First-principles data

Within r2SCAN-D4//ωB97X-D3(BJ), the gas-phase dissociative ionization e⁻ + CuCp(PF3) → CuCp + PF3⁺ + 2 e⁻ (remark: not checked against measurements) is found to have an E$_{th}$ (thermochemical, 0 K) of 13.42 eV. Within ωB97M-V//ωB97X-D3(BJ), dissociative electron attachment to gas-phase SiH(OH) forming OH⁻ and SiH (remark: not checked against measurements) is found to have an E$_{th}$ (thermochemical, 0 K) of 3.47 eV. the gas-phase dissociative ionization e⁻ + Ru(cod)(CO)3 → Ru(CO)3 + cod⁺ + 2 e⁻ (cod: 1,5-cyclooctadiene) was studied in ωB97M-V//ωB97X-D3(BJ) (remark: not checked against measurements), where its E$_{th}$ (thermochemical, 0 K) equals 11.04 eV. Within CCSD(T)//ωB97X-D3(BJ), the gas-phase dissociative ionization e⁻ + PhNHMe → C7H8N (SMILES C[N]c1ccccc1) + H⁺ + 2 e⁻ (parent molecule: N-methylaniline) is found to have an E$_{th}$ (thermochemical, 0 K) of 17.37 eV. Within B2GP-PLYP-D3(BJ)//ωB97X-D3(BJ), the gas-phase dissociative electron attachment e⁻ + SnCl2(NHMe2) → SnCl2⁻ + HNMe2 (remark: not checked against measurements) is found to have an E$_{th}$ (thermochemical, 0 K) of -0.36 eV. dissociative electron ionisation of an isolated CHF$_{2}$CHF$_{2}$ molecule into CHF$_{2}$CF$_{2}$⁺, atomic hydrogen and 2 outgoing electrons (parent molecule: 1,1,2,2-tetrafluoroethane) was studied in ωB97M-V//ωB97X-D3(BJ), where its E$_{th}$ (thermochemical, 0 K) equals 13.16 eV. Within PBE0-D3(BJ)//ωB97X-D3(BJ), the gas-phase dissociative ionization e⁻ + AlEtCl2 → AlEtCl⁺ + Cl + 2 e⁻ (remark: not checked against measurements) is found to have an E$_{th}$ (thermochemical, 0 K) of 11.88 eV. Within B2GP-PLYP-D3(BJ)//ωB97X-D3(BJ), the dissociative attachment process e + AlFBr → F + AlBr⁻ in the gas phase (remark: not checked against measurements) is found to have an E$_{th}$ (thermochemical, 0 K) of 4.43 eV.